Computed values

| Crystal | Symmetry | Case | Theory | Remark | Formation energy [eV] |
|---|---|---|---|---|---|
| Hf2VS4Se2 | P-3m1, #164 | neutral antisite hafnium on the vanadium sublattice, relative to the pure elements, supercell of 36 atoms | PET-OMat-S (machine-learned potential) | doubtful: it includes the strain energy of another functional's geometry | -1.89 |
| La2BiTe | I4_1/amd, #141 | neutral antisite bismuth on the tellurium sublattice, relative to the pure elements, supercell of 32 atoms | r²SCAN+SOC | doubtful: it includes the strain energy of another functional's geometry | 1.04 |
| YScAl2N4 | C2/m, #12 | neutral vacancy on the nitrogen sublattice (next to 3 Al, 2 Sc and 1 Y), relative to the pure elements, supercell of 32 atoms | r²SCAN | - | 4.19 |
| In6GaTe4Se3 | Cm, #8 | neutral antisite selenium on the tellurium sublattice (site 2 of 4), relative to the pure elements, supercell of 42 atoms | r²SCAN | - | -0.30 |
| Mg5Y | R32, #155 | neutral vacancy on the magnesium sublattice (next to 9 Mg and 3 Y), 24-atom supercell, Mg-rich conditions | DFT-LDA | doubtful: it includes the strain energy of another functional's geometry | 1.34 |
| FrAgF5 | C2/m | neutral F vacancy (site 2 of 3), 28-atom cell, from the pure elements | r²SCAN | - | 1.52 |
| SrRh4Ga6 | P-6m2, #187 | neutral vacancy on the gallium sublattice (4-fold site), relative to the pure elements, supercell of 33 atoms | MACE-MPA-0 (machine-learned potential) | - | 1.82 |
| PbMn2I6 | C2/m, #12 | neutral antisite lead on the iodine sublattice (next to 1 Mn and 2 Pb), relative to the pure elements, supercell of 36 atoms | HSE06+D3(BJ) | doubtful: it includes the strain energy of another functional's geometry | 3.57 |
| BaPtPd2 | C2/m | neutral N interstitial, 36-atom cell, from the pure elements | PET-MAD-S 1.6 (machine-learned potential) | - | 1.39 |
| CaLa4Se5 | I4/m | neutral Ca-on-La antisite, 30-atom cell, from the pure elements | GGA-PBEsol | - | 0.10 |
| Co7Al | Fm-3m, #225 | neutral antisite aluminum on the cobalt sublattice (next to 12 Co), 32-atom supercell, Al-rich conditions | PET-OMat-S (machine-learned potential) | - | -1.12 |
| ordered Sn0.25Ge0.3125Si0.4375 | P3m1, #156 | neutral vacancy on the silicon sublattice (site 2 of 7), relative to the pure elements, supercell of 48 atoms | r²SCAN | doubtful | 1.21 |